DFT results

Si(111), with one H on each top Si atom, surface Si atom (bonded to 2 Si, and to 2 O of the adsorbate; 0.5 Å above the adsorbate-free surface's top heavy atom) beside intact adsorbed RuO4, coverage 0.87 per nm² / HSE06 ΔSCF on r2SCAN+rVV10 geometries (remark: its lab check passed, but had no case like this; at best metastable, as a reacted form is lower; a bond of the surface opens) / Si 2p3/2 core-level binding energy (CLBE, from the surface's pre-adsorption vacuum level, aligned to one measured peak): 105.42 eV / Si 2p3/2 CLS relative to the substrate component: 1.36 eV
bare NiSi(010), in the setting Pnma, whose b is the shortest axis, surface Si atom (bonded to 4 Ni and Si, and to Si of the adsorbate; 0.1 Å above the adsorbate-free surface's top heavy atom) beside intact adsorbed SiH2Cl2, coverage 0.89 per nm² / r2SCAN ΔSCF on r2SCAN+rVV10 geometries (remark: its lab check passed, but had no case like this; the thin slab distorts; the surface is metastable, as it has a lower form; at best metastable, as a reacted form is lower) / Fermi-referenced Si 2p3/2 XPS binding energy calibrated to a single measured peak: 99.17 eV / Si 2p3/2 CLS relative to the substrate component: -0.40 eV / Si 2p3/2 core-level shift excluding final-state screening, relative to the same line of the substrate: -0.42 eV / relaxation contribution to the Si 2p3/2 chemical shift with respect to the substrate peak: 0.02 eV
α-cristobalite SiO2(101) with 2.4 OSiMe3 and 2.4 OH per nm², surface Si atom (bonded to O and 2 C, and to O of the adsorbate; 1.4 Å below the adsorbate-free surface's top heavy atom) beside reacted acetylacetone (enol) (turned into C6H11O2 (with CH3 from the slab, on Si)), coverage 0.61 per nm² / PBEsol ΔSCF on r2SCAN+rVV10 geometries (remark: its lab check passed, but had no case like this; one of several forms of this termination; other products may be lower) / Si 2p3/2 core-level binding energy (CLBE, from the surface's pre-adsorption vacuum level, aligned to one measured peak): 106.24 eV / Si 2p3/2 CLS relative to the substrate component: -1.34 eV
bare, unpassivated (001) surface of the C54 polymorph of TiSi2, surface Si atom (bonded to 4 Ti and Si, and to Al of the adsorbate; level with the adsorbate-free surface's top heavy atom) beside intact adsorbed AlEt3, coverage 0.64 per nm² / PBEsol ΔSCF on r2SCAN+rVV10 geometries (remark: its lab check passed, but had no case like this; the thin slab distorts; the surface is metastable, as it has a lower form) / Fermi-referenced Si 2p3/2 XPS binding energy calibrated to a single measured peak: 99.19 eV / Si 2p3/2 CLS relative to the substrate component: 0.03 eV
bare Ru(0001), Si atom (in C2H6ClSi; bonded to 2 C and Cl, and to 2 Ru of the surface) of reacted SiMe2Cl2 (split into C2H6ClSi (on Ru) and Cl (on Ru)), coverage 0.99 per nm² / r2SCAN ΔSCF on r2SCAN+rVV10 geometries (remark: its lab check passed, but had no case like this; other products may be lower) / Fermi-referenced Si 2p3/2 XPS binding energy calibrated to a single measured peak: 100.15 eV
β-Si3N4(0001) with 6.0 NH2 and 6.0 NH per nm², Si atom (in C5H15N2Si; bonded to 2 N and C, and to N of the surface) of the adsorbed product of the step N-H* + SiMe2(NMe2)2 → N-SiMe(NMe2)2* + CH4, coverage 0.67 per nm² / r2SCAN ΔSCF on r2SCAN+rVV10 geometries (remark: its lab check passed, but had no case like this; the product may have lower forms) / Si 2p3/2 core-level binding energy (CLBE, from the surface's pre-adsorption vacuum level, aligned to one measured peak): 105.03 eV / Si 2p3/2 CLS relative to the substrate component: 0.36 eV / Si 2p3/2 core-level shift excluding final-state screening, relative to the same line of the substrate: -0.04 eV / relaxation contribution to the Si 2p3/2 chemical shift with respect to the substrate peak: 0.40 eV
bare CoSi2(111), ending in a Si-Co-Si trilayer, surface Si atom (bonded to 3 Co and 2 Si, and to Ta of the adsorbate; 0.1 Å above the adsorbate-free surface's top heavy atom) beside reacted Ta(NMe2)5 (split into C8H24N4Ta (on Co and Si) and C2H6N (on Si)), coverage 0.91 per nm² / PBEsol ΔSCF on r2SCAN+rVV10 geometries (remark: its lab check passed, but had no case like this; other products may be lower) / Fermi-referenced Si 2p3/2 XPS binding energy calibrated to a single measured peak: 98.99 eV / Si 2p3/2 CLS relative to the substrate component: -0.59 eV
clean (100) surface of germanium with p(2×2) ordering of buckled dimers, Si atom (in H8NSi3; bonded to 3 H and N; Si-N 1.75 Å) of reacted trisilylamine (split into H8NSi3 (on Ge) and H (on Ge)), coverage 0.78 per nm² / PBEsol ΔSCF on r2SCAN+rVV10 geometries (remark: its lab check passed, but had no case like this; other products may be lower) / Si 2p3/2 core-level binding energy (CLBE, from the surface's pre-adsorption vacuum level, aligned to one measured peak): 105.96 eV
bare Cu(111), Si atom (bonded to H and 3 C) of intact adsorbed SiHMe3, coverage 1.14 per nm² / RPBE ΔSCF on r2SCAN+rVV10 geometries (remark: its lab check passed, but had no case like this) / Fermi-referenced Si 2p3/2 XPS binding energy calibrated to a single measured peak: 100.28 eV